Compound  Symmetry  Case  Theory  Result  observed
LiFe2Ge  Pmmn  -  r2SCAN meta-GGA  density 6.36 g/cm³; energy above competing phases 130 meV/atom; cohesive energy 3.75 eV/atom; states at Fermi level 0.40 per eV per atom  -
Sc2Si3  Pmmn  nonmagnetic calculation  r2SCAN+rVV10  density 3.38 g/cm³; cohesive energy 5.23 eV/atom; states at Fermi level 0.529 per eV per atom  -
GeInSb  Pnma  -  r2SCAN+rVV10  density 5.62 g/cm³; energy above competing phases 88 meV/atom; cohesive energy 3.21 eV/atom; states at Fermi level 0.03 per eV per atom  -
PtSb2S4  P21/c  -  r2SCAN+rVV10  density 5.29 g/cm³; energy above competing phases 198 meV/atom; cohesive energy 3.61 eV/atom  -
MnNi2  I4/mmm  -  r2SCAN meta-GGA  density 8.43 g/cm³; energy above competing phases 110 meV/atom; cohesive energy 4.30 eV/atom; states at Fermi level 0.83 per eV per atom  -
CdCo2NbP3  P4/nmm  -  r2SCAN+rVV10  density 6.76 g/cm³; energy above competing phases 213 meV/atom; cohesive energy 4.51 eV/atom; states at Fermi level 0.25 per eV per atom  -
CrMoN4Y  Pmc21  -  r2SCAN meta-GGA  density 5.45 g/cm³; energy above competing phases 139 meV/atom; cohesive energy 5.53 eV/atom  -
alumina  P61  -  r2SCAN meta-GGA  density 2.82 g/cm³; energy above competing phases 123 meV/atom; cohesive energy 6.33 eV/atom  Al2O3 (phase not stated): density = 4 g/cm³ (fiber), cohesive energy = 6.428 eV per atom
WB6  P-1  -  r2SCAN meta-GGA  density 7.03 g/cm³; energy above competing phases 70 meV/atom; cohesive energy 6.55 eV/atom; states at Fermi level 0.09 per eV per atom  -
Hf2NbO6  P21/c  -  r2SCAN meta-GGA  density 8.29 g/cm³; energy above competing phases 60 meV/atom; cohesive energy 7.43 eV/atom  -
MnO3Rh  P63/mmc  -  r2SCAN+U  density 6.48 g/cm³  -
AuCl6V  P21/c  -  r2SCAN+U+rVV10  density 3.92 g/cm³; energy above competing phases 6 meV/atom  -
Li2O3Ta  I4/mmm  -  r2SCAN meta-GGA  density 7.14 g/cm³; energy above competing phases 210 meV/atom; cohesive energy 5.73 eV/atom; states at Fermi level 0.11 per eV per atom  -
Na2OsF7  P21/c  -  r2SCAN meta-GGA  density 4.03 g/cm³; energy above competing phases 45 meV/atom; cohesive energy 4.07 eV/atom  -
Fe2NiO6Si  Pbca  -  r2SCAN+U  density 4.44 g/cm³; energy above competing phases 55 meV/atom  -
CuZnV2O6  C2  -  r2SCAN+U  density 4.49 g/cm³; energy above competing phases 28 meV/atom  -
N4Sr2TiZn2  P21/c  -  r2SCAN meta-GGA  density 5.12 g/cm³; energy above competing phases 117 meV/atom; cohesive energy 4.21 eV/atom  -
AuMgS4ScSi  P3m1  -  r2SCAN+rVV10  density 4.30 g/cm³; energy above competing phases 254 meV/atom; cohesive energy 4.47 eV/atom  -
Au2Cu2O4Ti  R-3m  -  r2SCAN+U  density 9.01 g/cm³; energy above competing phases 294 meV/atom; states at Fermi level 0.44 per eV per atom  -
NiCoMoS4  P-42m  -  r2SCAN+rVV10  density 4.26 g/cm³; energy above competing phases 313 meV/atom; cohesive energy 4.43 eV/atom; states at Fermi level 0.30 per eV per atom  -
B5CoMn3Ni  Cmcm  -  r2SCAN meta-GGA  density 6.79 g/cm³; energy above competing phases 49 meV/atom; cohesive energy 5.34 eV/atom; states at Fermi level 0.34 per eV per atom  -
NiO5Sr4  C2/m  -  r2SCAN+U  density 5.29 g/cm³; energy above competing phases 41 meV/atom  -
Sc3Sn4B  I-4m2  -  r2SCAN meta-GGA  density 5.62 g/cm³; energy above competing phases 259 meV/atom; cohesive energy 4.26 eV/atom; states at Fermi level 0.42 per eV per atom  -
Bi3In4PdSb  P-43m  -  r2SCAN+rVV10  density 7.34 g/cm³; energy above competing phases 215 meV/atom; cohesive energy 2.83 eV/atom; states at Fermi level 0.14 per eV per atom  -